First-principles data

r²SCAN run on YPtIn (11-21) surface [P-62m] finished: γ_surf = 1.17 J/m2
HSE06 run on Ba8Bi4H2O [I4/mmm] finished: net magnetic moment μ = 0.00 Bohr magnetons per atom